Simulation summary

Formula  Symmetry  System  Functional  Result
SiCO₄  No. 3  +4.5% biaxial strain in the (001) plane  SevenNet-0 (machine-learned potential)  energy relative to the unstrained cell 21.14 meV/atom; mean in-plane stress, positive in tension 7.294 GPa
Ge₅C₃  No. 215  +2% uniaxial strain along [001]  DFT-LDA  lowest optical phonon at the zone centre (negative if imaginary) 150.5 cm⁻¹